Computed values

Be2Si2C3 (I-4m2, No. 119) / HSE06 with spin-orbit coupling where it matters, averaged at 300 K, over all directions / average hole effective mass (HSE06) 0.52 m_0
CaSn2(OH)6 (R-3) / HSE06 with spin-orbit coupling where it matters, averaged at 300 K, over all directions / average hole effective mass (HSE06) 1.23 m_0
CsAgTe (C2/m, No. 12), carriers: both / HSE06 with spin-orbit coupling where it matters, averaged at 300 K, over all directions / average hole effective mass (HSE06) 0.52 m_0
Hg3Be4Te7 (C2, No. 5), carriers: both / HSE06 with spin-orbit coupling where it matters, averaged at 300 K / average hole effective mass (HSE06) 0.45 m_0
GeSe (germanium monoselenide) (R-3m, No. 166), carriers: holes / HSE06 with spin-orbit coupling where it matters, averaged at 300 K / average hole effective mass (HSE06) 0.49 m_0
cubic GeTe (Fm-3m) / HSE06 with spin-orbit coupling where it matters, averaged at 300 K, over all directions / average hole effective mass (HSE06) 0.04 m_0; vs expt.: GeTe (R3m): hole mass = 0.3 m_e (2e+20 carriers per cm³, density-of-states)
Al2BiP (I-42d, No. 122) / HSE06 with spin-orbit coupling where it matters, averaged at 300 K, over all directions / average hole effective mass (HSE06) 0.55 m_0
HgTiO3 (mercury titanate) (R-3c, No. 167) / HSE06 with spin-orbit coupling where it matters, averaged at 300 K / average hole effective mass (HSE06) 2.67 m_0
ZnAlAsSe (R3m, No. 160) / HSE06 with spin-orbit coupling where it matters, averaged at 300 K, over all directions / average hole effective mass (HSE06) 0.50 m_0
CaCd2P2 (P-3m1, No. 164) / HSE06 with spin-orbit coupling where it matters, averaged at 300 K / average hole effective mass (HSE06) 0.57 m_0
K14Mg13ZnH16F26 (P-42m), carriers: holes / HSE06 with spin-orbit coupling where it matters, averaged at 300 K, over all directions / average hole effective mass (HSE06) 0.82 m_0
Lu4C3 (I-43d), carriers: holes / HSE06 with spin-orbit coupling where it matters, averaged at 300 K, over all directions / average hole effective mass (HSE06) 0.29 m_0